Computed values

We ran r2SCAN meta-GGA on Hf4FeZn (P4/mmm) (remark: doubtful: a missing or small moment may come from starting with too little spin, or none) and found that its K0 is 130 GPa. When rhombohedral Ga7P3As4 (R3m) is calculated with PET-MAD-S 1.6 (machine-learned potential), the K0 is 69 GPa. We ran r2SCAN meta-GGA on rhombohedral Y4Zn3Ga (R-3m) and found that its K0 is 67 GPa. When cubic MgYCu2 (Fm-3m) is calculated with SevenNet-l3i5 (machine-learned potential), the K0 is 72 GPa.